PbTi2SnO6 (P4/mmm), at 4.5 GPa
functional: PBEsol
direction-averaged hole mass m_h (harmonic mean): 0.377 mₑ

In2YAl3N6 (Cm, no. 8)
functional: PBEsol
direction-averaged hole mass m_h (harmonic mean): 1.348 mₑ